Within optB88-vdW//PBE0-D3(BJ), the gas-phase reaction Al(CH3CH(CH3)O)Cl2 → Al(CH3CH(CH3)O)Cl + Cl (remark: not checked against measurements) is found to have a reaction enthalpy at 298 K of 466.2 kJ/mol.